Simulation summary

crystal & space group & system & functional & remark & polycrystalline shear wave velocity [km/s] & Debye temperature Θ_D from the average sound velocity [K] \\
\hline
MoPt3 & P6_3/mmc & - & HSE06 & - & 2.452 & 331.6 \\
Pb3SnCd2Te6 & P-3m1 & P-3m1 order with 17% unlike pairs & MACE-MPA-0 (machine-learned potential) & - & 1.413 & 147.8 \\
CsF5FrMn & Pmmm & - & HSE06 & - & 1.554 & 181.1 \\
MnCoGe & I4mm & - & HISS & doubtful: it relaxed to a cell whose proportions differ from the given one's by over 8% & 2.668 & 366.0 \\
Li2ScTe4Y & P2/m & - & GGA-PBEsol & - & 2.128 & 236.6 \\
Fe4GaAl5 & P4/mmm & spins ferromagnetic & GGA-PBEsol & - & 3.803 & 546.1 \\
CeGd2In3 & P4/mmm & - & GGA-PBEsol & - & 1.887 & 211.8 \\
HfMnPd & I4mm & - & r²SCAN & - & 2.280 & 295.4 \\
FePdSe4 & R-3 & - & PET-OMat-S (machine-learned potential) & - & 2.529 & 319.1 \\
F8Ga2Hf & C2/m & - & GGA-PBEsol & - & 2.056 & 282.3 \\
NiO2Zn & Pmmm & - & GGA-PBEsol & - & 3.270 & 521.1 \\
Rb2Ag2HfS4 & C222 & - & r²SCAN & - & 1.616 & 177.7 \\
AuCu2GaS4 & P1 & - & PET-OMAD-S (machine-learned potential) & - & 1.752 & 222.8 \\
Al2B2Mn & P4/mbm & - & r²SCAN & - & 4.562 & 701.4 \\
RhTa & Pmma & - & GGA-PBEsol & - & 2.343 & 315.5 \\
In2GaAl2N5 & I-4m2 & - & r²SCAN & - & 3.941 & 563.5 \\
CuNiP2Sr & F222 & F222 configuration & PET-OMat-S (machine-learned potential) & - & 3.230 & 422.6 \\
BaGeLi2S4 & I-42m & - & GGA-PBEsol & - & 2.581 & 306.6 \\
MgS2Sc2Se2 & C2 & - & r²SCAN & - & 1.869 & 206.2 \\
CoGeTa & P4_222 & - & MACE-MPA-0 (machine-learned potential) & - & 2.213 & 293.3 \\
WC-type CV & - & - & HISS & - & 5.761 & 915.1 \\
Li2HgSiS2Se2 & Aem2 & - & PET-OMat-S (machine-learned potential) & - & 1.925 & 224.5 \\
AuI6Na & P-1 & - & GGA-PBEsol & - & 0.913 & 87.69 \\
Al2As3In & Imm2 & - & LDA & - & 2.864 & 329.5 \\